DFT results

With r2SCAN with independent particles and HSE06's gap, at 1310 nm, we obtain for NaAgTa2O6 (R3) (gap: HSE06, wavelength: 1310, thickness: 500) a refractive index at 1310 nm, if that lies below the direct gap of 2.18 and a birefringence at 1310 nm, if that lies below the direct gap of 0.012.